amorphous SiO2 surface with an OH density of 4.1 nm⁻², 1,2-ethanedithiol adsorbed, cell footprint 1.45 nm²
functional: r²SCAN+rVV10
remark: one patch of a glass that a learned potential made; the slab has a lower form
Δμz of the cell on adsorption, with z along the outward normal and positive meaning positive end outward: -0.28 e Å
zero-point energy (ZPE) contribution to the adsorption energy: 0.03 eV
ΔS_ads^harm at 250 °C, 1 bar: -160 J/(mol K)

Hf0.5Zr0.5O2 (Pbcn, SG 60) with scandium at 6.25% of cation sites, charge neutrality being kept by oxygen vacancies at 1.56% of oxygen sites, 0 GPa, Hf15Zr15Sc2O63 quasirandom supercell, single configuration
functional: r²SCAN+rVV10
remark: not checked against measurements
ΔE vs. Pca2_1: 105.1 meV per formula unit

gas-phase dissociative ionization e⁻ + TeHEt → TeH + C2H5⁺ + 2 e⁻
functional: PBE0-D3(BJ)//ωB97X-D3(BJ)
remark: not checked against measurements
thermochemical threshold Eth(0 K): 10.27 eV

gas-phase reaction BMe3(NMe3) → BMe3 + NMe3
functional: ωB97M(2)//PBE0-D3(BJ)
remark: this method missed its lab check
reaction enthalpy for bond cleavage at 298 K: 75.8 kJ mol⁻¹

amorphous InGaZnO4 quenched at 3 K/ps, O atom (bonded to 1 In and 2 Ga; to 2 In and 2 Ga without the defect; 3.03 Å from the defect) at an O vacancy holding one H (charge +1; as H on metal; the missing O was bonded to 1 In, 1 Ga and 2 Zn; nearest metals Zn at 1.7 Å, Zn at 1.8 Å, Ga at 2.1 Å, In at 3.0 Å and Zn at 3.2 Å)
functional: HSE06 on r²SCAN geometries
remark: such values missed their lab check; a learned potential made the glass; includes a lasting rearrangement of the glass
¹⁷O QCC (C_Q): -5.48 MHz

amorphous 3:1:2 indium-gallium-zinc oxide, Zn atom (bonded to 4 O; 3.41 Å from the defect) at an O vacancy holding one H (charge -1; as H on metal; the missing O was bonded to 2 In and 1 Ga; nearest metals Ga at 1.8 Å, In at 2.2 Å, In at 2.4 Å, Ga at 3.4 Å and Zn at 3.5 Å)
functional: DFT (r2SCAN)
remark: such values missed their lab check; a learned potential made the glass; it may ionize in a larger cell; metals trap two of the electrons, and in HSE06 such forms are almost never as stable as charge +1
⁶⁷Zn NQCC (C_Q): 14.4 MHz
electric field gradient asymmetry parameter: 0.79

a-Ga-Zn-O (cation ratio Ga:Zn = 2:1), O atom (bonded to 2 Ga and 1 Zn at 1.81 to 2.07 Å), quenched structure 2, no defects
functional: r²SCAN with semicore states
remark: such values missed their lab check; a learned potential made the glass
¹⁷O QCC (C_Q): 5.36 MHz

Sc(N(CH3)2)3 adsorbed on Sc/Si-terminated ScSi(010) (axes c < a < b)
functional: rev-vdW-DF2
remark: this method missed its lab check on binding energies; the program warned about an electronic state
Gibbs free energy change on adsorption (harmonic) at 200 °C and 10 Pa: -2.28 eV
Gibbs free energy change on adsorption (harmonic) at 300 °C and 10 Pa: -1.97 eV
Gibbs free energy change on adsorption (harmonic) at 400 °C and 10 Pa: -1.65 eV

amorphous 4:2:3 indium-gallium-zinc oxide, O atom (bonded to 3 In; to 4 In without the defect; 2.99 Å from the defect) at an O vacancy (charge +2; the missing O was bonded to 2 In, 1 Ga and 1 Zn; nearest metals Ga at 2.1 Å, In at 2.4 Å, In at 2.5 Å, Zn at 2.7 Å and In at 3.0 Å)
functional: DFT (r2SCAN)
remark: such values missed their lab check; a learned potential made the glass
¹⁷O QCC (C_Q): -3.47 MHz
electric field gradient asymmetry parameter: 0.87

hydrogenated amorphous silicon nitride (SiN:H) with 20% H (modelled as Si44N62H26), reaction Si-H + H2S → Si-SH + H2 of one molecule with one Si-H bond, at one 1.47 Å bond picked for a low transition state, with the attacked Si bonded to 1 H and 3 N, and the leaving H to 1 Si, with the molecule beside it, before it reacts
functional: r²SCAN+rVV10
remark: the glass is a bond-switching model
Si···H separation of the attacked centre and the leaving atom: 1.47 angstrom
Si–S_mol distance at the attacked Si: 4.40 angstrom
d(S_molecule–H_transferred): 1.35 angstrom
separation between the leaving and transferred hydrogen atoms: 2.70 angstrom

gas-phase EI fragmentation pathway SnCl3(NiPr2) + e⁻ → [SnCl3]⁺ + NiPr2 + 2e⁻
functional: ωB97M-V//ωB97X-D3(BJ)
remark: not checked against measurements
thermochemical threshold Eth(0 K): 11.22 eV

amorphous 1:3:2 indium-gallium-zinc oxide, O atom (neighbours Ga at 1.84 Å (which has 4 O), Ga at 1.86 Å (4 O), Zn at 1.99 Å (4 O); 2.53 Å from the defect) at an O vacancy holding one H (charge -1; as H on metal; the missing O was bonded to 3 Ga and 1 Zn; nearest metals Ga at 2.0 Å, Ga at 2.2 Å, Ga at 2.4 Å, Zn at 2.4 Å and Ga at 3.0 Å)
functional: HSE06 ΔSCF on r²SCAN geometries
remark: not checked against measurements; a learned potential made the glass; it may ionize in a larger cell; metals trap two of the electrons, and in HSE06 such forms are almost never as stable as charge +1; includes a lasting rearrangement of the glass; without the cell's charged background, about 0.2 eV higher per unit of positive charge
O 1s chemical shift in binding energy, referenced to the average of all O sites in the defect-free film: 0.38 eV